Crystal	Symmetry	Functional	Remark	Result
ZrTa₂Al₄	I4/mmm, #139	DFT (PBEsol)	doubtful: two programs disagree under PBEsol	c-axis electron-phonon resistivity at 300 K 29.65 μΩ cm
SrAg2Se2	P-3m1	DFT (PBEsol)	-	electron effective mass m* 0.07 m₀